{"compound": "Cr2SeS3", "space_group": "#156", "method": "r2SCAN+rVV10", "modulus of rigidity (G) [GPa]": 24.7, "elastic modulus [GPa]": 61.7, "Poisson's ratio": 0.25, "D_calc [g/cm3]": 4.34, "bulk modulus B [GPa]": 31.2, "universal anisotropy": 5.7}